r²SCAN predicts that Se-site Rh (Rh_Se) in β-InSe (1 in 16) (remark: doubtful: the moment doesn't fit the electron count, so bands are partly filled on this k-mesh) has a total magnetic moment per cell of 0.556 Bohr magnetons and a maximum local spin moment of 0.071 Bohr magnetons. optB88-vdW gives Sb-site W (W_Sb) in Ca2BiSbO6 [R-3] (1 in 4) a total magnetic moment per cell of 0.998 Bohr magnetons and a maximum local spin moment of 0.591 Bohr magnetons. mBEEF predicts that N-site Br (Br_N) (site 2 of 2) in Mg3N2 [Ia-3] (1 in 16) (remark: doubtful) has a total magnetic moment per cell of 0.445 Bohr magnetons and a maximum local spin moment of 0.007 Bohr magnetons. r²SCAN predicts that a neutral missing Rb atom (v_Rb) in RbNiC2N2Br [I4/mmm] (28-atom cell) has a total magnetic moment per cell of 3 Bohr magnetons and a maximum local spin moment of 1.548 Bohr magnetons. LDA predicts that Co-site Pt (Pt_Co) (site 6 of 7) in Ir5Rh2Co7 [P3m1] (14.3% Pt) (remark: doubtful) has a total magnetic moment per cell of 0.001 Bohr magnetons. TASK gives a neutral Cs vacancy (site 1 of 3) in Cs3KS2 [P-4m2] (24-atom cell) a total magnetic moment per cell of 1 Bohr magnetons and a maximum local spin moment of 0.081 Bohr magnetons. GGA-PBEsol gives neutral antisite N on the Cl sublattice (N_Cl) in BaN3Cl [P21/m] (30-atom cell) a total magnetic moment per cell of 2 Bohr magnetons and a maximum local spin moment of 1.755 Bohr magnetons. GGA-PBEsol predicts that Bi substituting for Te (next to 1 Ag and 3 Mn) in NaAgMnTe2 [P3m1] (1 in 12) (remark: not the ground state) has a total magnetic moment per cell of 29 Bohr magnetons and a maximum local spin moment of 4.302 Bohr magnetons. r²SCAN+D3(BJ) predicts that P-site B (B_P) (site 4 of 4) in black ZnP2 (1 in 16) (remark: doubtful: the moment doesn't fit the electron count, so bands are partly filled on this k-mesh) has a total magnetic moment per cell of 1.099 Bohr magnetons and a maximum local spin moment of 0.204 Bohr magnetons. LMBJ gives S-site Bi (Bi_S) in BeCd3S4 [P-43m] (1 in 16) a total magnetic moment per cell of 1 Bohr magnetons and a maximum local spin moment of 0.337 Bohr magnetons. r²SCAN predicts that a neutral H vacancy in LiH2SeI [Pmma] (40-atom cell) has a total magnetic moment per cell of 1 Bohr magnetons and a maximum local spin moment of 0.210 Bohr magnetons. r²SCAN gives a neutral missing Hf atom (v_Hf) in HfSn2S3Se3 [R3] (36-atom cell) a total magnetic moment per cell of 4 Bohr magnetons and a maximum local spin moment of 0.590 Bohr magnetons. PBEsol+SOC gives Mg-site Cu (Cu_Mg) (site 1 of 2) in beta-MgMoO4 (1 in 4) a total magnetic moment per cell of 0.997 Bohr magnetons, a maximum local spin moment of 0.616 Bohr magnetons and a highest atom-resolved orbital moment m_L in absolute value of 0.104 Bohr magnetons. HSE gives Te-site Sb (Sb_Te) (next to 1 Pt and 2 V) in a sheet of PtV2Te6 (1 in 18) (remark: doubtful) a total magnetic moment per cell of 8.929 Bohr magnetons. r²SCAN+rVV10 predicts that Sr-site Y (Y_Sr) in tetragonal SrTiO3 [I4/mcm] (1 in 8) (remark: doubtful) has a total magnetic moment per cell of 0.394 Bohr magnetons and a maximum local spin moment of 0.041 Bohr magnetons. GGA-PBEsol predicts that O-site F (F_O) (6-fold site) in A-type Gd2O3 (1 in 18) has a total magnetic moment per cell of 83 Bohr magnetons and a maximum local spin moment of 6.791 Bohr magnetons.